orthorhombic Cs6O2ClBr (Cmmm, #65) was studied in MACE-MPA-0 (machine-learned potential), where its volume equals 38.3 Å³ per atom.
tetragonal Y3O4Br (P4/mmm, #123) was studied in HSE06 hybrid DFT, where its volume equals 17.3 Å³ per atom.
tetragonal Sc5Sb4Se (I4/m, #87) was studied in PET-OMAD-S (machine-learned potential), where its volume equals 23.5 Å³ per atom.
Within PET-OMat-S (machine-learned potential), tetragonal MgRh4ZnGa2 (P4/mmm, #123) (ordering with P4/mmm symmetry, 100% of pairs unlike) is found to have a volume of 14.1 Å³ per atom.